First-principles data

harmonic transition-state theory on optB88-vdW//rev-vdW-DF2 predicts that SiHCl3* dissociation into SiCl3* and H* on Si-terminated Mo3Si(110) with 16.3 preadsorbed O atoms per nm² (simulation cell of 1.35 nm² in the surface plane) (remark: the same calculation in rev-vdW-DF2 missed its lab check on clean surfaces' barriers; the surface itself rearranges; counts from the reactant's rearranged layer; the top may be too high, as its layer is in a higher form than the reactant's; the search may have missed a lower arrangement of the layer; may include a further rebuilding of the surface; only an estimate, as no saddle converged; may be too fast, as any rise to the separated fragments isn't counted) has a log₁₀ of the reaction probability per gas-surface collision at 300 °C, without blocking by the layer of -9.0.
harmonic transition-state theory on r²SCAN+rVV10//rev-vdW-DF2 gives Ir(CH2CHCH2)(CO)3* dissociation into Ir(CO)3* and CH2CHCH2* on O-precovered Ir(211) (7.7 O/nm²) (simulation cell of 1.82 nm² in the surface plane) (remark: the same calculation in rev-vdW-DF2 missed its lab check on clean surfaces' barriers; the barrier may be too high, as the path starts above the reactants' lowest state; a lower path may have been missed; may be too fast, as any rise to the separated fragments isn't counted) a log₁₀ of the reaction probability per gas-surface collision at 300 °C, without blocking by the layer of 0.0.
harmonic transition-state theory on rev-vdW-DF2 predicts that the reaction SiHCl3* → SiCl3* + H* on Co/Si-terminated CoSi(100) precovered with 4.3 PF3 per nm² (1.17 nm² cell) (remark: this method missed its lab check on clean surfaces' barriers; may be too fast, as any rise to the separated fragments isn't counted) has a log₁₀ of the reaction probability per gas-surface collision at 300 °C, without blocking by the layer of -0.5.
harmonic transition-state theory on r²SCAN+rVV10//rev-vdW-DF2 gives (CH3)2NNH2* dissociation into N(CH3)2* and NH2* on Cl-precovered Mo(110) (8.0 Cl/nm²) (simulation cell of 1.12 nm² in the surface plane) (remark: the same calculation in rev-vdW-DF2 missed its lab check on clean surfaces' barriers; the barrier may be too high, as the path starts above the reactants' lowest state; the layer rearranges into a higher form than its reference, and a lower one may exist; may be too fast, as any rise to the separated fragments isn't counted) a log₁₀ of the reaction probability per gas-surface collision at 300 °C, without blocking by the layer of -8.1.
harmonic transition-state theory on RPBE//rev-vdW-DF2 gives the surface reaction MoCl5(a) → MoCl4(a) + Cl(a) on the Si termination of tetragonal MoSi2(112) in the presence of 6.5 preadsorbed Cl atoms per nm² (simulation cell of 1.24 nm² in the surface plane) (remark: the barrier may be far too high, as the path may not begin at the reactant's lowest pose; the saddle has no imaginary mode on a rigid slab; the surface itself rearranges; the layer rearranges into a higher form than its reference, and a lower one may exist; may include a further rebuilding of the surface; the saddle is mainly another motion than the bond's breaking; may be too fast, as any rise to the separated fragments isn't counted; further bonds break past the saddle) a log₁₀ of the reaction probability per gas-surface collision at 300 °C, without blocking by the layer of -40.7.
harmonic transition-state theory on optB88-vdW//rev-vdW-DF2 gives N2H4(ads) → NH2NH(ads) + H(ads) on Rh(211) at a CH2CHCH2 precoverage of 2.8 nm⁻² (simulation cell of 1.07 nm² in the surface plane) (remark: the same calculation in rev-vdW-DF2 missed its lab check on clean surfaces' barriers; any barrier to entering the layer is left out) a log₁₀ of the reaction probability per gas-surface collision at 300 °C, without blocking by the layer of 0.0.
harmonic transition-state theory on RPBE//rev-vdW-DF2 gives the dissociation of adsorbed Al(CH3)3 into adsorbed Al(CH3)2 and CH3 on Al-terminated Al3Ti(110) with 8.6 preadsorbed Br atoms per nm² (simulation cell of 1.4 nm² in the surface plane) (remark: the layer has a lower arrangement that the search missed; the surface itself rearranges; counts from the reactant's rearranged layer; the top may be too high, as its layer is in a higher form than the reactant's; may include a further rebuilding of the surface; any barrier to entering the layer is left out) a log₁₀ of the reaction probability per gas-surface collision at 300 °C, without blocking by the layer of -18.6.
harmonic transition-state theory on rev-vdW-DF2 gives the reaction AlH3(N(CH3)3)* → AlH3* + N(CH3)3* on Al-terminated Al3Ta(110) precovered with 5.7 I per nm² (simulation cell of 1.4 nm² in the surface plane) (remark: this method missed its lab check on clean surfaces' barriers; the surface itself rearranges; the layer rearranges into a higher form than its reference, and a lower one may exist; only an estimate, as no saddle converged; may be too fast, as any rise to the separated fragments isn't counted) a log₁₀ of the reaction probability per gas-surface collision at 300 °C, without blocking by the layer of -0.5.
harmonic transition-state theory on r²SCAN+rVV10//rev-vdW-DF2 predicts that the reaction AlH3(N(CH3)3)* → AlH3* + N(CH3)3* on Al-terminated RuAl(100) precovered with 2.5 Me-amd per nm² (1.61 nm² cell, Me-amd: N,N'-dimethylacetamidinate) (remark: the same calculation in rev-vdW-DF2 missed its lab check on clean surfaces' barriers; any barrier to entering the layer is left out; only an estimate, as no saddle converged; may be too fast, as any rise to the separated fragments isn't counted) has a log₁₀ of the reaction probability per gas-surface collision at 300 °C, without blocking by the layer of 0.0.
harmonic transition-state theory on rev-vdW-DF2 predicts that the reaction NiCp(NO)* → Ni(Cp)* + NO* on Ni/Si-terminated NiSi(111) precovered with 2.6 Si per nm² (simulation cell of 1.16 nm² in the surface plane) (remark: this method missed its lab check on clean surfaces' barriers; may be too fast, as any rise to the separated fragments isn't counted) has a log10 of the reactive uptake coefficient per gas-surface collision at T = 300 °C of 0.0.
harmonic transition-state theory on optB88-vdW//rev-vdW-DF2 gives the surface reaction BH2N(C(CH3)(NCH3))(CH3)(ads) → BHN(C(CH3)(NCH3))(CH3)(ads) + H(ads) on Cu(111) (remark: the same calculation in rev-vdW-DF2 missed its lab check on barriers) a log10 of the reactive uptake coefficient per gas-surface collision at T = 300 °C of -1.4.
harmonic transition-state theory on RPBE//rev-vdW-DF2 predicts that the reaction Ru(C2H5)Cp(CO)2* → Ru(C2H5)Cp(CO)* + CO* on Ru(0001) precovered with 7.5 NH per nm² (simulation cell of 1.59 nm² in the surface plane) (remark: the layer has a lower arrangement that the search missed; may be too fast, as any rise to the separated fragments isn't counted) has a log₁₀ of the reaction probability per gas-surface collision at 300 °C, without blocking by the layer of -17.8.
harmonic transition-state theory on RPBE//rev-vdW-DF2 gives the reaction Al(N(CH3)2)3* → Al(N(CH3)2)2* + N(CH3)2* on Al-terminated θ-CuAl2(001) precovered with 3.3 (Cp) per nm² (simulation cell of 1.83 nm² in the surface plane) (remark: the surface itself rearranges; the layer rearranges into a higher form than its reference, and a lower one may exist; the search may have missed a lower arrangement of the layer; may be too fast, as any rise to the separated fragments isn't counted) a log₁₀ of the reaction probability per gas-surface collision at 300 °C, without blocking by the layer of -32.9.
harmonic transition-state theory on r²SCAN+rVV10//rev-vdW-DF2 predicts that AlI3* → AlI2* + I* on NiAl(110) (Al/Ni-terminated) with 2.4 nm⁻² of preadsorbed acetylacetonate (1.64 nm² cell, acac: acetylacetonate) (remark: the same calculation in rev-vdW-DF2 missed its lab check on clean surfaces' barriers; the saddle has no imaginary mode on a rigid slab; DFT didn't follow the whole path; may be too fast, as any rise to the separated fragments isn't counted) has a log₁₀ of the reaction probability per gas-surface collision at 300 °C, without blocking by the layer of 0.0.
harmonic transition-state theory on RPBE//rev-vdW-DF2 predicts that IrCl3* → IrCl2* + Cl* on Si-terminated IrSi(011) (b < a < c) with 12.7 H nm⁻² preadsorbed (simulation cell of 1.57 nm² in the surface plane) (remark: the barrier may be too high, as the path starts above the reactants' lowest state; no saddle, and the path may rise further; may be too fast, as any rise to the separated fragments isn't counted) has a log₁₀ of the reaction probability per gas-surface collision at 300 °C, without blocking by the layer of 0.0.
harmonic transition-state theory on r²SCAN+rVV10//rev-vdW-DF2 predicts that the reaction Co(CO)3(NO)* → Co(CO)3* + NO* on Al/Co-terminated CoAl(110) precovered with 4.4 CH3 per nm² (0.91 nm² cell) (remark: the same calculation in rev-vdW-DF2 missed its lab check on clean surfaces' barriers; the barrier may be too high, as the path starts above the reactants' lowest state; the saddle has no imaginary mode on a rigid slab; the energy of spin polarization is rev-vdW-DF2's; the layer rearranges into a higher form than its reference, and a lower one may exist; the slab's lower magnetic state isn't used; may be too fast, as any rise to the separated fragments isn't counted) has a log₁₀ of the reaction probability per gas-surface collision at 300 °C, without blocking by the layer of 0.0.
harmonic transition-state theory on RPBE//rev-vdW-DF2 gives the reaction H2* → 2 H* on Si-terminated PtSi(011) (axes b < a < c) precovered with 11.4 F per nm² (simulation cell of 1.58 nm² in the surface plane) (remark: the layer has a lower arrangement that the search missed; the surface itself rearranges; counts from the reactant's rearranged layer; the search may have missed a lower arrangement of the layer; may include a further rebuilding of the surface; the layer is metastable) a log₁₀ of the reaction probability per gas-surface collision at 300 °C, without blocking by the layer of -17.1.
harmonic transition-state theory on RPBE//rev-vdW-DF2 gives the reaction Ti(N(CH3)2)4* → Ti(N(CH3)2)3* + N(CH3)2* on Si-terminated C54-TiSi2(111) precovered with 5.5 I per nm² (1.82 nm² cell) (remark: the barrier may be too high, as the path starts above the reactants' lowest state; the layer rearranges into a higher form than its reference, and a lower one may exist; any barrier to entering the layer is left out; may be too fast, as any rise to the separated fragments isn't counted) a log₁₀ of the reaction probability per gas-surface collision at 300 °C, without blocking by the layer of -25.7.
harmonic transition-state theory on r²SCAN+rVV10//rev-vdW-DF2 predicts that the reaction ScCp3* → Sc(cyclo[CCHCHCHCH])Cp2* + H* on Al/Sc-terminated Al3Sc(111) precovered with 2.5 (Cp) per nm² (simulation cell of 2.03 nm² in the surface plane) (remark: the same calculation in rev-vdW-DF2 missed its lab check on clean surfaces' barriers; the surface itself rearranges; any barrier to entering the layer is left out; only an estimate, as no saddle converged; may be too fast, as any rise to the separated fragments isn't counted) has a log₁₀ of the reaction probability per gas-surface collision at 300 °C, without blocking by the layer of -3.8.
harmonic transition-state theory on r²SCAN+rVV10//rev-vdW-DF2 gives SiH3CH3* dissociation into SiH2CH3* and H* on Si-terminated NbSi2(10-12) with 9.1 preadsorbed Cl atoms per nm² (simulation cell of 1.53 nm² in the surface plane) (remark: the same calculation in rev-vdW-DF2 missed its lab check on clean surfaces' barriers; the layer has a lower arrangement that the search missed; the surface itself rearranges; the layer rearranges into a higher form than its reference, and a lower one may exist; the search may have missed a lower arrangement of the layer; may include a further rebuilding of the surface; the barrier may be far too high, as the top wasn't joined to the reactant; getting through the layer probably has a higher barrier; no saddle, as the path falls straight to the products) a log₁₀ of the reaction probability per gas-surface collision at 300 °C, without blocking by the layer of -5.9.
harmonic transition-state theory on rev-vdW-DF2 predicts that the elementary step RuO4(ads) → RuO3(ads) + O(ads) on CsCl-structured RuSi(110) terminated by both Ru and Si, at N(CH3)2 precoverage of 4.1 nm⁻² (simulation cell of 0.97 nm² in the surface plane) (remark: this method missed its lab check on clean surfaces' barriers; the surface itself rearranges; the layer rearranges into a higher form than its reference, and a lower one may exist; only an estimate, as no saddle converged; may be too fast, as any rise to the separated fragments isn't counted) has a log₁₀ of the reaction probability per gas-surface collision at 300 °C, without blocking by the layer of 0.0.
harmonic transition-state theory on r²SCAN+rVV10//rev-vdW-DF2 predicts that the reaction Ni(CH2CHCH2)2* → Ni(CH2CHCH2)* + CH2CHCH2* on Ni-terminated δ-Ni2Si(100) (axes b < a < c) precovered with 22.9 Ni per nm² (simulation cell of 1.05 nm² in the surface plane) (remark: the same calculation in rev-vdW-DF2 missed its lab check on clean surfaces' barriers; may include the slab's own magnetism; no saddle, as the path falls straight to the products; may be too fast, as any rise to the separated fragments isn't counted) has a log10 of the reactive uptake coefficient per gas-surface collision at T = 300 °C of 0.0.
harmonic transition-state theory on RPBE//rev-vdW-DF2 predicts that surface reaction Si3H8* → SiH3SiH2* + SiH3* over Si-terminated tetragonal WSi2(112) pre-covered by 14.5 Si atoms per square nanometre (simulation cell of 1.24 nm² in the surface plane) (remark: the layer rearranges into a lower form than its reference; the search may have missed a lower arrangement of the layer) has a log10 of the reactive uptake coefficient per gas-surface collision at T = 300 °C of -17.4.